DFT results

1. α-gallium(III) nitride, N self-interstitial, charge +1, spin 1, about Cs symmetry, nucleus: Ga with 4 N at 1.92 to 1.95 Å, 4.56 Å from the atom with the most spin, mean of 2 alike: r2SCAN on HSE06 geometries ⁶⁹Ga quadrupole coupling constant -7.02 MHz, spin density integrated over the atom's Voronoi cell 0.004 electrons
2. InGaZnO$_4$ (IGZO) (P2/m, no. 10), complex formed by Hf replacing In and a vacancy on the Ga sublattice, Ga and Zn ordered in rows, charge -1, spin 1/2, on the In site with 6 O at a mean 2.19 Å, about C1 symmetry, nucleus: Ga with 5 O at 1.80 to 2.17 Å, 2.17 Å from the atom with the most spin: DFT-HSE06 ⁶⁹Ga quadrupole coupling constant -21.1 MHz, EFG asymmetry parameter η 0.33, spin density integrated over the atom's Voronoi cell -0.005 electrons, PAW-sphere s spin population of the atom -0.003 electrons, net p-electron spin within the atom's projector augmented-wave sphere -0.005 electrons
3. β-Ga2O3 (C2/m), vacancy of Ga next to a vacancy of O, charge 0, spin 1/2, on the Ga site with 4 O at a mean 1.84 Å and the O site with 3 Ga at a mean 1.91 Å, about Cs symmetry, nucleus: Ga with 4 O at 1.82 to 1.87 Å, 4.29 Å from the atom with the most spin: DD-PBE0 on HSE06 geometries ⁶⁹Ga quadrupole coupling constant 16.2 MHz, spin density integrated over the atom's Voronoi cell 0.000 electrons